Computed values

Q: What does DFT (PBE) give for a Bi-for-As substitution (next to 4 Ga) in Ga2AlAs3 [P3m1, #156] (sublattice concentration 1/12)?
A: The substitution energy is 1.2 eV.

Task: estimate the DFT-LDA result for a N-for-O substitution (next to 2 Ir and 1 Ru) in RuIrO4 [Cmmm, #65] (in-plane biaxial strain of -1.5%, (100)-oriented ({110} in the tetragonal setting), 1 of 16 sites doped) (remark: doubtful: it includes the strain energy of another functional's geometry).
Answer: substitution energy 2.1 eV

Q: What does DFT (PBE) give for Sb substituting for S (next to 1 Cd and 3 Zn) in Cd3Zn2S3Se2 [Cm] (1 in 9) (remark: doubtful: it includes the strain energy of another functional's geometry)?
A: The substitution energy is 2.9 eV.

Task: estimate the LAK result for a Br-for-Cl substitution in Cu3TeS3Cl [R3m, #160] (sublattice concentration 1/4) (remark: doubtful: it includes the strain energy of another functional's geometry).
Answer: substitution energy 0.6 eV